Ta3Ir (Pm-3n) was studied in r2SCAN, where its ρ equals 17.98 g/cm3, its atomisation energy per atom equals 8.29 eV atom⁻¹ and its DOS at E_F equals 0.30 per eV per atom. Within r2SCAN, Na2MnF4 (Pbam) is found to have a ρ of 3.34 g/cm3, a signed distance to the hull of all other phases (positive above) of 0 meV per atom and an atomisation energy per atom of 4.21 eV atom⁻¹. Within PBE, matlockite-type lead fluoroiodide is found to have a ρ of 6.39 g/cm3, a signed distance to the hull of all other phases (positive above) of 18 meV per atom and an atomisation energy per atom of 3.31 eV atom⁻¹. Within r2SCAN+U, ZnNiMnF6 (P4_2nm) is found to have a ρ of 4.53 g/cm3 and a signed distance to the hull of all other phases (positive above) of 4 meV per atom. TaTe (P4/nmm) was studied in r2SCAN+rVV10, where its ρ equals 10.78 g/cm3, its signed distance to the hull of all other phases (positive above) equals 220 meV per atom, its atomisation energy per atom equals 5.56 eV atom⁻¹ and its DOS at E_F equals 0.68 per eV per atom. Within PBE, NaSn2IrS6 (C2/m) is found to have a ρ of 4.29 g/cm3 and an atomisation energy per atom of 3.93 eV atom⁻¹. SbClF8 (P-1) was studied in r2SCAN+rVV10, where its ρ equals 3.67 g/cm3, its signed distance to the hull of all other phases (positive above) equals -46 meV per atom and its atomisation energy per atom equals 2.93 eV atom⁻¹. As measured, it has a density of 3.28 g/cm³ (single crystal, X-ray density, X-ray diffraction). SrCaPb (F-43m) was studied in r2SCAN, where its ρ equals 4.63 g/cm3, its signed distance to the hull of all other phases (positive above) equals 74 meV per atom and its atomisation energy per atom equals 2.92 eV atom⁻¹. Rb2LiGdCl6 (Fm-3m) was studied in r2SCAN, where its ρ equals 3.23 g/cm3, its signed distance to the hull of all other phases (positive above) equals 11 meV per atom and its atomisation energy per atom equals 3.89 eV atom⁻¹. Within r2SCAN+rVV10, LiEuAs (Pnma) is found to have a ρ of 6.02 g/cm3, a signed distance to the hull of all other phases (positive above) of -50 meV per atom, an atomisation energy per atom of 3.58 eV atom⁻¹ and a DOS at E_F of 0.16 per eV per atom. SrCoSi2O6 (C2/c) was studied in PBEsol, where its ρ equals 4.33 g/cm3. Within r2SCAN, Bi2HgF8 (C2/m) is found to have a ρ of 8.45 g/cm3 and an atomisation energy per atom of 3.41 eV atom⁻¹. Within r2SCAN, ScTiC2 (P6_3/mmc) (no spin) is found to have a ρ of 4.27 g/cm3, an atomisation energy per atom of 6.72 eV atom⁻¹ and a DOS at E_F of 0.32 per eV per atom. Within r2SCAN+rVV10, Tl2PdCl6 (Fm-3m) is found to have a ρ of 5.35 g/cm3, a signed distance to the hull of all other phases (positive above) of -42 meV per atom and an atomisation energy per atom of 2.87 eV atom⁻¹. MnP-type rhodium germanide (no spin) was studied in r2SCAN, where its ρ equals 9.65 g/cm3, its atomisation energy per atom equals 5.22 eV atom⁻¹ and its DOS at E_F equals 0.46 per eV per atom. Experimentally, RhGe (Pnma) has a density of 9.7 g/cm³ (calculated from X-ray cell). Within r2SCAN+U, NaNiF4 (P2_1/c) is found to have a ρ of 3.66 g/cm3 and a signed distance to the hull of all other phases (positive above) of 14 meV per atom.